With G₀W₀@r²SCAN, with spin-orbit coupling where it matters, averaged at 300 K, over all directions, we obtain for wolframite-type GaTaO<sub>4</sub> (P2/c) a mean G₀W₀ electron effective mass of 0.97 m0.